First-principles data

| Crystal | Symmetry | Case | Method | Electron effective mass [m_0] |
|---|---|---|---|---|
| CaF2 | Fm-3m | +4.5% shear strain between [001] and [110] | r²SCAN | 0.56 |